Calculated properties

DFT (LDA) run on Na2LiFeH6 (space group P-3m1, No. 164), up-up-down spin configuration finished: max. atomic spin moment ms = 0.994 μB